First-principles data

[rev-vdW-DF2] cyclo[SiSiSi] adsorbed on Ir(111) (remark: an adsorbate's atoms are at most weakly bonded to each other): net atoms-in-molecules (AIM) charge of the adsorbate = 2.46 e, work function shift on adsorption at 1 adsorbate per 1.03 nm² = -0.37 eV, maximum harmonic vibrational wavenumber of the adsorbate = 319 cm⁻¹